- wurtzite AlN with Li on 4.17% of the cation sites and Si on 8.33% of the cation sites, stress-free, one quasi-random Al42Si4Li2N48 cell, uniform polarization reversal through the layered hexagonal structure: DFT-PBEsol (remark: not checked against measurements) polarisation switching barrier 195.9 meV per formula unit, ΔE(reversed − initial), same dopant site occupancy -3.0 meV per formula unit, spontaneous polarisation along c, taken as half the switched charge 134.7 μC/cm2
- polar o-HfO2 with 6.25% of the cations replaced by Sr and 3.12% of the O sites left vacant as compensation, (001) film at 0% biaxial strain, one quasi-random Hf30Sr2O62 cell, uniform polarization reversal through the tetragonal structure: HSE06 on r²SCAN+rVV10 geometries (remark: not checked against measurements; the tetragonal structure is distorted) polarisation switching barrier 66.5 meV per formula unit
- polar orthorhombic (Pca21) Hf0.5Zr0.5O2 with Sc on 6.25% of the cation sites and W on 3.12% of the cation sites, stress-free, one quasi-random Zr15Hf14Sc2WO64 cell, uniform polarization reversal with oxygen crossing the cation planes, through Pbcm: r²SCAN+rVV10 (remark: not checked against measurements) polarisation switching barrier 148.0 meV per formula unit, ΔE(reversed − initial), same dopant site occupancy 2.3 meV per formula unit, spontaneous polarisation along c, taken as half the switched charge 67.9 μC/cm2
- polar o-ZrO2 (Pca21) with 12.5% Al on the cation sublattice, 3.12% compensating vacancies on the O sublattice and sequential dopant filling of neighboring cation planes normal to the a axis, stress-free, Zr28Al4O62 cell, uniform polarization reversal with the polar and spacer layers swapping roles: HSE06 on r²SCAN+rVV10 geometries (remark: not checked against measurements; the polar phase is strongly distorted) polarisation switching barrier 42.6 meV per formula unit
- Ca-Si co-doped wurtzite GaN with 8.33% Ca and 8.33% Si on the cation sites, (0001) film at -2% biaxial strain, one quasi-random Ga40Ca4Si4N48 cell, uniform polarization reversal through the layered hexagonal structure: DFT-r2SCAN (remark: not checked against measurements) polarisation switching barrier 616.1 meV per formula unit, ΔE(reversed − initial), same dopant site occupancy -0.4 meV per formula unit, spontaneous polarisation along c, taken as half the switched charge 139.8 μC/cm2
- Hf0.5Zr0.5O2 in the polar orthorhombic Pca2_1 phase, (011) film at +1% biaxial strain, one quasi-random Hf16Zr16O64 cell, uniform polarization reversal through the tetragonal structure: r²SCAN+rVV10 (remark: not checked against measurements) polarisation switching barrier 64.7 meV per formula unit, spontaneous polarisation along c, taken as half the switched charge 51.2 μC/cm2, Ps (⊥ film plane) 35.8 μC/cm2
- polar orthorhombic (Pca21) HfO2 with Ti on 6.25% of the cation sites, (001) film at +2% biaxial strain, one quasi-random Hf30Ti2O64 cell, uniform polarization reversal with oxygen crossing the cation planes, through Pbcm: HSE06 on r²SCAN+rVV10 geometries (remark: not checked against measurements) polarisation switching barrier 205.8 meV per formula unit
- Zn-Ge co-doped wurtzite AlN with 8.33% Zn and 8.33% Ge on the cation sites, stress-free, one quasi-random Al40Zn4Ge4N48 cell, lowest unconstrained path found for polarization reversal in 48 formula units: DFT-PBEsol (remark: not checked against measurements) polarisation switching barrier 90.2 meV per formula unit
- polar o-HfO2 with 6.25% of the cations replaced by Mg and 3.12% of the O sites left vacant as compensation, (111) film at -2% biaxial strain, one quasi-random Hf30Mg2O62 cell, uniform polarization reversal through the tetragonal structure: r²SCAN+rVV10 (remark: not checked against measurements; the tetragonal structure is distorted) polarisation switching barrier 40.1 meV per formula unit, ΔE(reversed − initial), same dopant site occupancy 12.2 meV per formula unit, spontaneous polarisation along c, taken as half the switched charge 48.2 μC/cm2, Ps (⊥ film plane) 28.8 μC/cm2
- Ca-Sn co-doped wurtzite AlN with 8.33% Ca and 8.33% Sn on the cation sites, stress-free, one quasi-random Al40Ca4Sn4N48 cell, lowest unconstrained path found for polarization reversal in 48 formula units: DFT (LDA) (remark: not checked against measurements) polarisation switching barrier 78.2 meV per formula unit
- w-ZnS:Mg with Mg at 4.17% of cation sites, stress-free, one quasi-random Zn46Mg2S48 cell, uniform polarization reversal through the layered hexagonal structure: r²SCAN+rVV10 (remark: not checked against measurements) polarisation switching barrier 336.6 meV per formula unit, ΔE(reversed − initial), same dopant site occupancy 0.0 meV per formula unit
- polar orthorhombic (Pca21) Hf0.5Zr0.5O2 with Ga on 3.12% of the cation sites and P on 3.12% of the cation sites, stress-free, one quasi-random Hf15Zr15GaPO64 cell, uniform polarization reversal with oxygen crossing the cation planes, through Pbcm: r²SCAN+rVV10 (remark: not checked against measurements) polarisation switching barrier 150.2 meV per formula unit, ΔE(reversed − initial), same dopant site occupancy 2.4 meV per formula unit, spontaneous polarisation along c, taken as half the switched charge 77.2 μC/cm2
- polar o-ZrO2 with 12.5% of the cations replaced by Y and 3.12% of the O sites left vacant as compensation, (001) film at +2% biaxial strain, one quasi-random Zr28Y4O62 cell, uniform polarization reversal with the polar and spacer layers swapping roles: DFT (LDA) (remark: not checked against measurements; a more distorted form of the stress-free polar phase is lower) polarisation switching barrier 20.5 meV per formula unit, ΔE(reversed − initial), same dopant site occupancy 19.3 meV per formula unit, spontaneous polarisation along c, taken as half the switched charge 40.4 μC/cm2
- polar orthorhombic (Pca21) HfO2 with Al on 6.25% of the cation sites and Nb on 6.25% of the cation sites, (001) film at 0% biaxial strain, one quasi-random Hf28Al2Nb2O64 cell, uniform polarization reversal through the tetragonal structure: HSE06 on r²SCAN+rVV10 geometries (remark: not checked against measurements; the tetragonal structure is distorted) polarisation switching barrier 43.1 meV per formula unit
- polar orthorhombic (Pca21) ZrO2 with Sc on 3.12% of the cation sites and V on 3.12% of the cation sites, stress-free, one quasi-random Zr30ScVO64 cell, uniform polarization reversal with oxygen crossing the cation planes, through Pbcm: r²SCAN+rVV10 (remark: not checked against measurements) polarisation switching barrier 124.9 meV per formula unit, ΔE(reversed − initial), same dopant site occupancy -1.0 meV per formula unit, spontaneous polarisation along c, taken as half the switched charge 71.2 μC/cm2
- polar orthorhombic (Pca21) ZrO2 with Sr on 6.25% of the cation sites and Nb on 12.5% of the cation sites, stress-free, one quasi-random Zr26Nb4Sr2O64 cell, uniform polarization reversal with the polar and spacer layers swapping roles: DFT-PBEsol (remark: not checked against measurements) polarisation switching barrier 30.9 meV per formula unit, ΔE(reversed − initial), same dopant site occupancy 4.8 meV per formula unit, spontaneous polarisation along c, taken as half the switched charge 49.8 μC/cm2